Formula, Space group, Case, Functional, Remark, Result
Sc2ZrAl5, I4/mmm, -, DFT-LDA, -, average DOS within approximately ±0.4 eV of the Fermi level 0.520 states/eV per atom
monoclinic AsCuTe₃, P2₁, "point defect Bi_As, 1 in 8", DFT (PBEsol), -, substitutional energy -0.40 eV
triclinic S₂Sb₆Se₄Te₃, P1, -, r²SCAN+D3(BJ), -, cell length a 4.077 Å; b-axis lattice constant 10.13 Å; lattice parameter c 10.76 Å
LaPdGe2Si, -, "(100) film, about 11 Å thick (on the ordered crystal's own axes)", PBEsol+DMFT, -, calculated E_gap 0.00 eV
monoclinic AuSc₄Se₃, P2/c, -, PET-MAD-S 1.6 (machine-learned potential), without LO-TO splitting, highest Γ-point phonon frequency 230 cm^-1
AlB2As3, I-4m2, -, DFT (PBEsol), -, ΔHf 0.01 eV atom⁻¹
3R-MoS₂, R3m, "point defect I_S (site 2 of 2), 1 in 32", r²SCAN+D3(BJ)-ATM, -, substitutional energy 2.33 eV
hexagonal CaNiSi₂, P6₃/mmc, -, DFT (PBEsol), -, lowest ω_opt(Γ) (< 0 if imaginary) 91.54 cm^-1
tetragonal ClNU, P4/nmm, -, MVS, doubtful, average DOS within approximately ±0.4 eV of the Fermi level 0.542 states/eV per atom; spin polarisation in the vicinity of the Fermi level 99.90 %
tetragonal Ba₂HfS₂Se₂, I4/mmm, -, r2SCAN meta-GGA, -, average volume per atom 28.9 A^3/atom
orthorhombic BBaPd₄, Pnma, "neutral point defect Va_B, 24-atom cell, from the pure elements", AM05, doubtful: it includes the strain energy of another functional's geometry, formation energy 1.75 eV
tetragonal C₅Ta₄W(001), I4/mmm, 11.0 Å film, HSE06 hybrid DFT, doubtful: it includes the strain energy of another functional's geometry, surface energy γ 1.73 J/m2
hexagonal GeNb₃Si₂Ti₃, P6̄2m, -, r²SCAN+SOC, doubtful: it includes the strain energy of another functional's geometry, ΔHf -0.68 eV atom⁻¹
hexagonal Mg₂RuSn, P6₃/mmc, -, PBEsol+DMFT, -, calculated E_gap 0.00 eV
orthorhombic CoCrCuS₄, P222, -, rVV10, -, average distance between Co and its 4 nearest neighbours 2.203 Å
monoclinic FHf₁₈N₁₁Zr₆, Cm, -, DFT (PBEsol), -, average DOS within approximately ±0.4 eV of the Fermi level 0.659 states/eV per atom
cubic AuIn₂Pd(110), Fm3̄m, 11.7 Å film, MACE-MPA-0 (machine-learned potential), -, surface energy γ 0.41 J/m2
cubic KNaRbSb, F4̄3m, "point defect P_Sb, 1 in 8", DFT-LDA, -, calculated largest energy gap near the Fermi level 0.520 eV; calculated HOMO-LUMO gap 0.520 eV
monoclinic At₂Mn, C2/m, -, DD-r²SCANH, -, calculated largest energy gap near the Fermi level 3.094 eV; calculated HOMO-LUMO gap 3.094 eV; largest local magnetic moment (spin contribution) 4.533 μB
triclinic C₆Ta₃Ti₂W, P1̄, "neutral point defect Va_Ta (site 1 of 2), 24-atom cell, from the pure elements", N12, doubtful: it includes the strain energy of another functional's geometry, formation energy 6.16 eV
trigonal FMnSe, P3m1, "ultrathin sheet, 2 layers", r²SCAN+rVV10, -, cleavage energy 0.31 J/m2
orthorhombic Co₃Ni₅, Pmm2, "neutral point defect Va_Ni (site 2 of 5), 32-atom cell", r²SCAN+rVV10, -, average DOS within approximately ±0.4 eV of the Fermi level 0.998 states/eV per atom; spin polarisation in the vicinity of the Fermi level -72.56 %; net μ_spin per cell 36.43 μB; largest local magnetic moment (spin contribution) 1.987 μB
monoclinic Ba₂LaO₆Zr, C2/m, "neutral point defect La_Ba, 30-atom cell", DFT (PBEsol), -, average DOS within approximately ±0.4 eV of the Fermi level 0.806 states/eV per atom
monoclinic ordered Cs₀.₂₅Rb₀.₂₅K₀.₅Cl, P2/m, "neutral point defect Va_Cl (next to 1 Cs, 3 K and 2 Rb), 32-atom cell, from the pure elements", DFT-LDA, doubtful: it includes the strain energy of another functional's geometry, formation energy 4.69 eV